Computed values

crystal	symmetry	functional	shear modulus of elasticity [GPa]	Young's modulus (Y) [GPa]	Poisson's ratio σ	D_calc [g/cm³]	B [GPa]	A_U
Ti3Si	Pmmn	DFT-r2SCAN	78.5	199	0.27	4.62	143	0.29
C₈H₁₂Br₂O	P1̄	r²SCAN+rVV10	6.0	15.4	0.29	2.18	12.1	1.3
Co₃RhTe₈	C2/m	r²SCAN+rVV10	24.8	64.5	0.30	7.86	48.4	1.7
Nb₅Pt₃O	P6₃/mcm	DFT-r2SCAN	71.8	196	0.37	12.7	247	0.38
MnCoGe	P3m1	DFT-r2SCAN	60.1	156	0.30	8.05	125	0.48
Nb3Ir4Ga	P4/mmm	DFT-r2SCAN	115	303	0.31	15.1	271	0.28
SrMg5In7	Imm2	DFT-r2SCAN	18.6	48.8	0.31	5.20	42.2	0.15
Sr₂In₂Sn₃	C2/m	DFT-r2SCAN	21.6	54.9	0.27	5.95	39.1	0.32